{"formula": "AgSb₂Te₃", "sg": "Immm", "xc": "r2SCAN+rVV10", "Drude plasma energy ħΩ_p [eV]": 5.94, "Fermi velocity vF (rms) [×10⁵ m/s]": 10.3, "ρ0 × λ [×10⁻¹⁶ Ω m²]": 16.1, "lowest Drude plasma frequency [eV]": 3.86, "maximum plasma frequency [eV]": 8.55, "resistivity–mean free path product along the best axis [×10⁻¹⁶ Ω m²]": 9.31}
{"formula": "Zr₃P₂", "sg": "Pnma", "xc": "r2SCAN", "Drude plasma energy ħΩ_p [eV]": 2.19, "Fermi velocity vF (rms) [×10⁵ m/s]": 2.67, "ρ0 × λ [×10⁻¹⁶ Ω m²]": 30.8, "lowest Drude plasma frequency [eV]": 1.78, "maximum plasma frequency [eV]": 2.53, "resistivity–mean free path product along the best axis [×10⁻¹⁶ Ω m²]": 26.3}
{"formula": "Y5ZrIr6", "sg": "Immm", "xc": "r2SCAN", "Drude plasma energy ħΩ_p [eV]": 4.56, "Fermi velocity vF (rms) [×10⁵ m/s]": 6.44, "ρ0 × λ [×10⁻¹⁶ Ω m²]": 16.7, "lowest Drude plasma frequency [eV]": 3.55, "maximum plasma frequency [eV]": 6.05, "resistivity–mean free path product along the best axis [×10⁻¹⁶ Ω m²]": 10.5}
{"formula": "Bi₂InO₅", "sg": "Pnma", "xc": "r2SCAN", "Drude plasma energy ħΩ_p [eV]": 2.03, "Fermi velocity vF (rms) [×10⁵ m/s]": 3.51, "ρ0 × λ [×10⁻¹⁶ Ω m²]": 48.7, "lowest Drude plasma frequency [eV]": 0.16, "maximum plasma frequency [eV]": 2.92, "resistivity–mean free path product along the best axis [×10⁻¹⁶ Ω m²]": 24.6}
{"formula": "SrAu₂Ga₅", "sg": "C2/m", "xc": "r2SCAN", "Drude plasma energy ħΩ_p [eV]": 4.93, "Fermi velocity vF (rms) [×10⁵ m/s]": 8.18, "ρ0 × λ [×10⁻¹⁶ Ω m²]": 17.3, "lowest Drude plasma frequency [eV]": 4.56, "maximum plasma frequency [eV]": 5.38, "resistivity–mean free path product along the best axis [×10⁻¹⁶ Ω m²]": 15.6}
{"formula": "Y₂Rh₃Cu", "sg": "R3̄m", "xc": "r2SCAN", "Drude plasma energy ħΩ_p [eV]": 4.02, "Fermi velocity vF (rms) [×10⁵ m/s]": 3.76, "ρ0 × λ [×10⁻¹⁶ Ω m²]": 12.2, "lowest Drude plasma frequency [eV]": 4.00, "maximum plasma frequency [eV]": 4.07, "resistivity–mean free path product along the best axis [×10⁻¹⁶ Ω m²]": 12.2}
{"formula": "Li₂Mg₂IrAuIn₂", "sg": "P4̄m2", "xc": "r2SCAN", "Drude plasma energy ħΩ_p [eV]": 6.24, "Fermi velocity vF (rms) [×10⁵ m/s]": 8.78, "ρ0 × λ [×10⁻¹⁶ Ω m²]": 11.6, "lowest Drude plasma frequency [eV]": 5.80, "maximum plasma frequency [eV]": 6.44, "resistivity–mean free path product along the best axis [×10⁻¹⁶ Ω m²]": 10.8}
{"formula": "Ta₂CrPt₉", "sg": "P4/mmm", "xc": "r2SCAN", "Drude plasma energy ħΩ_p [eV]": 2.57, "Fermi velocity vF (rms) [×10⁵ m/s]": 3.79, "ρ0 × λ [×10⁻¹⁶ Ω m²]": 34.4, "lowest Drude plasma frequency [eV]": 2.10, "maximum plasma frequency [eV]": 2.78, "resistivity–mean free path product along the best axis [×10⁻¹⁶ Ω m²]": 29.7}
{"formula": "Sc₄ZrN₄", "sg": "I4/m", "xc": "r2SCAN", "Drude plasma energy ħΩ_p [eV]": 3.26, "Fermi velocity vF (rms) [×10⁵ m/s]": 4.53, "ρ0 × λ [×10⁻¹⁶ Ω m²]": 22.6, "lowest Drude plasma frequency [eV]": 2.54, "maximum plasma frequency [eV]": 3.56, "resistivity–mean free path product along the best axis [×10⁻¹⁶ Ω m²]": 20.5}
{"formula": "MnNi₃Zn₄", "sg": "Immm", "xc": "r2SCAN", "Drude plasma energy ħΩ_p [eV]": 4.74, "Fermi velocity vF (rms) [×10⁵ m/s]": 5.89, "ρ0 × λ [×10⁻¹⁶ Ω m²]": 14.0, "lowest Drude plasma frequency [eV]": 3.60, "maximum plasma frequency [eV]": 5.57, "resistivity–mean free path product along the best axis [×10⁻¹⁶ Ω m²]": 10.1}
{"formula": "Ru₂PdAl₃", "sg": "P4/mmm", "xc": "r2SCAN", "Drude plasma energy ħΩ_p [eV]": 5.41, "Fermi velocity vF (rms) [×10⁵ m/s]": 6.57, "ρ0 × λ [×10⁻¹⁶ Ω m²]": 12.2, "lowest Drude plasma frequency [eV]": 3.94, "maximum plasma frequency [eV]": 6.02, "resistivity–mean free path product along the best axis [×10⁻¹⁶ Ω m²]": 9.58}
{"formula": "Ti₆NiAl₂", "sg": "P6̄2m", "xc": "r2SCAN", "Drude plasma energy ħΩ_p [eV]": 3.42, "Fermi velocity vF (rms) [×10⁵ m/s]": 2.79, "ρ0 × λ [×10⁻¹⁶ Ω m²]": 12.3, "lowest Drude plasma frequency [eV]": 1.56, "maximum plasma frequency [eV]": 5.50, "resistivity–mean free path product along the best axis [×10⁻¹⁶ Ω m²]": 5.01}
{"formula": "Sr₂AgIn₇", "sg": "P4̄m2", "xc": "r2SCAN", "Drude plasma energy ħΩ_p [eV]": 4.24, "Fermi velocity vF (rms) [×10⁵ m/s]": 8.66, "ρ0 × λ [×10⁻¹⁶ Ω m²]": 24.6, "lowest Drude plasma frequency [eV]": 2.05, "maximum plasma frequency [eV]": 4.98, "resistivity–mean free path product along the best axis [×10⁻¹⁶ Ω m²]": 18.1}
{"formula": "LaNi₂P₂", "sg": "P4/nmm", "xc": "r2SCAN", "Drude plasma energy ħΩ_p [eV]": 3.58, "Fermi velocity vF (rms) [×10⁵ m/s]": 4.39, "ρ0 × λ [×10⁻¹⁶ Ω m²]": 18.1, "lowest Drude plasma frequency [eV]": 2.52, "maximum plasma frequency [eV]": 4.00, "resistivity–mean free path product along the best axis [×10⁻¹⁶ Ω m²]": 14.2}
{"formula": "YZrCo₆B₄", "sg": "Pmmm", "xc": "r2SCAN", "Drude plasma energy ħΩ_p [eV]": 2.94, "Fermi velocity vF (rms) [×10⁵ m/s]": 4.18, "ρ0 × λ [×10⁻¹⁶ Ω m²]": 24.9, "lowest Drude plasma frequency [eV]": 2.04, "maximum plasma frequency [eV]": 4.17, "resistivity–mean free path product along the best axis [×10⁻¹⁶ Ω m²]": 13.1}
{"formula": "Co₅Ni₄Rh", "sg": "P1", "xc": "r2SCAN", "Drude plasma energy ħΩ_p [eV]": 5.43, "Fermi velocity vF (rms) [×10⁵ m/s]": 3.67, "ρ0 × λ [×10⁻¹⁶ Ω m²]": 9.14, "lowest Drude plasma frequency [eV]": 5.13, "maximum plasma frequency [eV]": 5.68, "resistivity–mean free path product along the best axis [×10⁻¹⁶ Ω m²]": 7.85}